Computed values

r²SCAN predicts that Ra2HfO4 in No. 139 has a density of 9.33 g/cm³, an energy above competing phases of -14 meV/atom and a cohesive energy of 6.25 eV/atom.